| compound | space group | case | theory | calculated band gap [eV] | experiment |
|---|---|---|---|---|---|
| Cd5SSe3Te | R3m | +2.4% uniaxial strain along [11-20] | PBE0+SOC | 1.13 | - |
| Li₂CdSnTe₄ | #121 | - | HISS | 1.95 | - |
| Cs₂K₂Cd₂Te₃Se | #5 | - | DD-RSH-CAM | 1.95 | - |
| GaSe | #12 | - | MS0 | 1.28 | GaSe (layered): band gap 2.05 eV (300 K, direct) |